Simulation summary

Ca3N2 (R-3c), (10-10) surface, 7.1 Å film by r²SCAN => mean distance to the nearest neighbour 2.250 Å, distance between the film's outermost nuclei 5.262 Å, shortest distance between two atoms 2.182 Å
Rh4FeSi2 (R-3m, #166), (0001) surface, 6.6 Å thick film by PBEsol+DMFT => calculated band gap 0.00 eV
ordered HfAl0.5Ga2.5 (Cmmm, #65) by HSEsol => calculated band gap 0.00 eV
YHSe2 (P2_1/m, #11) by vdW-DF2 => electron effective mass 1.59 electron masses